First-principles data

## CdI2-type palladium ditelluride, (0001) facet
r2SCAN+rVV10 results
surface energy σ: 0.37 J/m2

## hafnium vanadium silicide Hf$_5$VSi$_4$ [#83], (101) facet
r2SCAN meta-GGA results
surface energy σ: 2.41 J/m2

## NdCrB4 [Pbam], (041) surface
r2SCAN meta-GGA results
surface energy σ: 2.34 J/m2

## ScSbO$_3$ [#160], (01-12) facet
r2SCAN meta-GGA results
surface energy σ: 0.97 J/m2

## cubic caesium silver indium chloride, (311) facet
r2SCAN meta-GGA results
surface energy σ: 0.27 J/m2

## Ag$_2$GeTe$_3$ [#36], (100) facet
r2SCAN+rVV10 results
surface energy σ: 0.27 J/m2

## Ti-Co compound Ti$_4$Co$_3$ [#148], (14-50) facet
r2SCAN meta-GGA results
surface energy σ: 2.14 J/m2

## calcium lanthanum ruthenium oxide (Ca2LaRuO6) [Pc], (11-1) surface plane
r2SCAN meta-GGA results
remark: may be polar
surface energy σ: 1.30 J/m2

## trirutile cobalt(II) antimonate, (110) facet
r2SCAN meta-GGA results
surface energy σ: 1.27 J/m2

## BeGeN$_2$ [#33], (320) facet
r2SCAN+U results
remark: may be polar
surface energy σ: 2.36 J/m2

## lanthanum niobium oxide LaNb$_3$O$_9$ [#12], (001) facet
r2SCAN+rVV10 results
surface energy σ: 1.12 J/m2

## SrZr(BO$_3$)$_2$ [#148], (01-12) facet
r2SCAN meta-GGA results
surface energy σ: 0.72 J/m2

## radium lutetium oxide Ra$_3$Lu$_4$O$_9$ [#148], (01-12) facet
r2SCAN meta-GGA results
surface energy σ: 0.93 J/m2

## niobium tungsten boride NbW$_2$B$_4$ [#71], (015) facet
r2SCAN meta-GGA results
surface energy σ: 2.33 J/m2

## Ag-Au compound Ag$_6$Au$_7$ [#166], (02-21) facet
r2SCAN meta-GGA results
surface energy σ: 0.82 J/m2

## KNiPO4 [Pna21], (310) surface
r2SCAN+U results
surface energy σ: 0.60 J/m2

## SrHgS2 [R-3m], (11-20) surface
r2SCAN meta-GGA results
surface energy σ: 0.36 J/m2

## Sc-Ni-Sn compound ScNi$_4$Sn [#216], (311) facet, without spin polarization
r2SCAN meta-GGA results
surface energy σ: 1.83 J/m2

## gadolinium sulfide Gd$_5$S$_7$ [#12], (31-1) facet
r2SCAN+rVV10 results
surface energy σ: 0.81 J/m2

## CdIn$_4$Sb$_4$S [#160], (11-20) facet
r2SCAN+rVV10 results
surface energy σ: 0.50 J/m2

## SrGe4O9 [P321], (11-21) surface
r2SCAN meta-GGA results
surface energy σ: 0.86 J/m2

## Sc-Mg-In compound Sc$_4$MgIn$_3$ [#139], (101) facet
r2SCAN+rVV10 results
surface energy σ: 1.28 J/m2

## Sr$_2$La$_2$MgSn$_3$O$_{12}$ [#1], (110) facet
r2SCAN meta-GGA results
surface energy σ: 1.38 J/m2

## Ba-Mg-Au compound BaMg$_5$Au$_2$ [#71], (001) facet
r2SCAN meta-GGA results
surface energy σ: 0.75 J/m2

## titanium tungsten nitride Ti$_4$WN$_4$ [#87], (310) facet
r2SCAN meta-GGA results
surface energy σ: 1.82 J/m2

## Cu$_2$CdGeTe$_3$Se [#8], (010) facet
r2SCAN meta-GGA results
surface energy σ: 0.50 J/m2

## barium silver oxide BaAgO$_2$ [#123], (210) facet
r2SCAN meta-GGA results
surface energy σ: 0.89 J/m2

## Th-Ag-Sn compound ThAgSn$_2$ [#123], (110) facet
r2SCAN meta-GGA results
surface energy σ: 0.88 J/m2

## tin iridium telluride SnIrTe [#14], (001) facet
r2SCAN meta-GGA results
surface energy σ: 0.92 J/m2

## Hg5Te4S [P3m1], (11-21) surface
r2SCAN+rVV10 results
surface energy σ: 0.22 J/m2

## lithium silver fluoride LiAg$_6$F$_{12}$ [#148], (10-10) facet
r2SCAN meta-GGA results
surface energy σ: 0.32 J/m2

## Rb$_2$OsO$_2$F$_4$ [#12], (001) facet
r2SCAN+rVV10 results
surface energy σ: 0.28 J/m2